When YNiSb [F-43m] is calculated with AM05+U, the longitudinal sound speed in the polycrystalline material is 4.918 km s⁻¹, the aggregate shear-wave velocity VS is 2.835 km s⁻¹ and the θD from elastic constants is 344.8 K.

We ran SevenNet-0 (machine-learned potential) on CrFe2Al [F-43m] and found that its longitudinal sound speed in the polycrystalline material is 5.015 km s⁻¹, its aggregate shear-wave velocity VS is 1.931 km s⁻¹ and its θD from elastic constants is 282.2 K.

We ran r²SCAN on Cs2BiF6 [Fm-3m] and found that its longitudinal sound speed in the polycrystalline material is 2.063 km s⁻¹, its aggregate shear-wave velocity VS is 0.995 km s⁻¹ and its θD from elastic constants is 118.4 K.

When ScAgSe2 [C2/m] is calculated with GGA-PBEsol, the longitudinal sound speed in the polycrystalline material is 3.828 km s⁻¹, the aggregate shear-wave velocity VS is 2.009 km s⁻¹ and the θD from elastic constants is 237.2 K.

When La6C2BiSb [Fm-3m] is calculated with MACE-MPA-0 (machine-learned potential), the longitudinal sound speed in the polycrystalline material is 3.460 km s⁻¹, the aggregate shear-wave velocity VS is 1.823 km s⁻¹ and the θD from elastic constants is 201.5 K.

We ran MACE-MPA-0 (machine-learned potential) on IrCo2 [Fd-3m] and found that its longitudinal sound speed in the polycrystalline material is 5.418 km s⁻¹, its aggregate shear-wave velocity VS is 2.846 km s⁻¹ and its θD from elastic constants is 412.0 K.

When Lu4P3Bi [Pm-3m] is calculated with MACE-MPA-0 (machine-learned potential), the longitudinal sound speed in the polycrystalline material is 4.211 km s⁻¹, the aggregate shear-wave velocity VS is 2.517 km s⁻¹ and the θD from elastic constants is 291.3 K.

When cubic perovskite BaNpO3 is calculated with SevenNet-l3i5 (machine-learned potential), the longitudinal sound speed in the polycrystalline material is 4.781 km s⁻¹, the aggregate shear-wave velocity VS is 2.469 km s⁻¹ and the θD from elastic constants is 317.8 K.

We ran MACE-MPA-0 (machine-learned potential) on HfAgZn2 [Fm-3m] (on the lattice of LaAgZn2) and found that its longitudinal sound speed in the polycrystalline material is 1.680 km s⁻¹, its aggregate shear-wave velocity VS is 0.758 km s⁻¹ and its θD from elastic constants is 91.44 K.

When LiPt3 [Pm-3m] (on the lattice of ErPt3) is calculated with PET-OMat-S (machine-learned potential), the longitudinal sound speed in the polycrystalline material is 2.607 km s⁻¹, the aggregate shear-wave velocity VS is 1.400 km s⁻¹ and the θD from elastic constants is 180.3 K.

When Cs2KCrF6 [Fm-3m] is calculated with MACE-MPA-0 (machine-learned potential), the longitudinal sound speed in the polycrystalline material is 3.297 km s⁻¹, the aggregate shear-wave velocity VS is 1.796 km s⁻¹ and the θD from elastic constants is 220.1 K.

When CoPtPd2 [I-4m2] is calculated with GGA-PBEsol, the longitudinal sound speed in the polycrystalline material is 4.985 km s⁻¹, the aggregate shear-wave velocity VS is 2.553 km s⁻¹ and the θD from elastic constants is 354.8 K.

We ran GGA-PBEsol on InScN2 [P3m1] and found that its longitudinal sound speed in the polycrystalline material is 6.526 km s⁻¹, its aggregate shear-wave velocity VS is 3.321 km s⁻¹ and its θD from elastic constants is 460.8 K.

We ran MACE-MPA-0 (machine-learned potential) on NaSrCoH6 [F-43m] and found that its longitudinal sound speed in the polycrystalline material is 4.943 km s⁻¹, its aggregate shear-wave velocity VS is 2.751 km s⁻¹ and its θD from elastic constants is 413.6 K.

When Cs3SO4H [P-43m] (on the lattice of Cs3SO4F) is calculated with SevenNet-l3i5 (machine-learned potential), the longitudinal sound speed in the polycrystalline material is 3.204 km s⁻¹, the aggregate shear-wave velocity VS is 1.770 km s⁻¹ and the θD from elastic constants is 203.1 K.

When Zr3TiN [Pm-3m] is calculated with MACE-MPA-0 (machine-learned potential), the longitudinal sound speed in the polycrystalline material is 5.676 km s⁻¹, the aggregate shear-wave velocity VS is 3.009 km s⁻¹ and the θD from elastic constants is 380.9 K.

We ran GGA-PBEsol on Pd2Co3In2 [C2/m] and found that its longitudinal sound speed in the polycrystalline material is 4.422 km s⁻¹, its aggregate shear-wave velocity VS is 1.904 km s⁻¹ and its θD from elastic constants is 263.5 K.

We ran MACE-MPA-0 (machine-learned potential) on Nb6AlSnC2 [Fm-3m] and found that its longitudinal sound speed in the polycrystalline material is 5.783 km s⁻¹, its aggregate shear-wave velocity VS is 2.758 km s⁻¹ and its θD from elastic constants is 369.6 K.

When FeGa [Pm-3m] is calculated with PET-OMat-S (machine-learned potential), the longitudinal sound speed in the polycrystalline material is 5.283 km s⁻¹, the aggregate shear-wave velocity VS is 2.554 km s⁻¹ and the θD from elastic constants is 372.0 K.

We ran PET-MAD-S 1.6 (machine-learned potential) on RbVN2 [Fd-3m] (on the lattice of CsVN2) and found that its longitudinal sound speed in the polycrystalline material is 6.357 km s⁻¹, its aggregate shear-wave velocity VS is 3.284 km s⁻¹ and its θD from elastic constants is 417.8 K.

We ran GFN1-xTB (tight binding) on Ir7Sb [Fm-3m] and found that its longitudinal sound speed in the polycrystalline material is 4.265 km s⁻¹, its aggregate shear-wave velocity VS is 2.468 km s⁻¹ and its θD from elastic constants is 337.1 K.

When MgCa [Pm-3m] is calculated with MACE-MPA-0 (machine-learned potential), the longitudinal sound speed in the polycrystalline material is 5.108 km s⁻¹, the aggregate shear-wave velocity VS is 2.976 km s⁻¹ and the θD from elastic constants is 312.2 K.

We ran PET-OMAD-S (machine-learned potential) on ZrPd3 [Pm-3m] and found that its longitudinal sound speed in the polycrystalline material is 5.163 km s⁻¹, its aggregate shear-wave velocity VS is 2.790 km s⁻¹ and its θD from elastic constants is 370.9 K.

We ran MACE-MPA-0 (machine-learned potential) on Pt7Al [Fm-3m] and found that its longitudinal sound speed in the polycrystalline material is 4.288 km s⁻¹, its aggregate shear-wave velocity VS is 1.946 km s⁻¹ and its θD from elastic constants is 262.8 K.